Calculated properties

| Formula | Symmetry | Theory | Calculated optical band gap (G0W0-BSE) [eV] | Lowest direct excitonic transition energy from G₀W₀ and the Bethe–Salpeter equation [eV] | Calculated exciton binding energy Eb accounted for in the optical band gap [eV] |
|---|---|---|---|---|---|
| tetragonal YOCl | #129 | G0W0 with the Bethe-Salpeter equation (from r2SCAN) | 6.74 | 6.77 | 0.55 |